DFT results

We ran GGA-PBE on As2BeSn in R3m, No. 160 (remark: without LO-TO splitting) and found that its maximum zone-center phonon frequency (no LO-TO splitting) is 455 cm-1. We ran GGA-PBEsol on Zn4TeSSe2 in Cm and found that its electron band mass is 0.11 m_0. When a neutral Li-on-Na antisite (Li_Na) (site 2 of 2) in F5LiNa4 in R-3m, No. 166 (30-atom cell, from the pure elements) is calculated with SevenNet-0 (machine-learned potential), the defect formation energy is -0.29 eV. When a W atom occupying a Ta lattice site (W_Ta) in alumotantite (aluminum tantalate) (1 in 8) is calculated with GGA-PBEsol, the M_tot per cell is 1 μ_B and the maximum site-projected spin moment is 0.361 μ_B.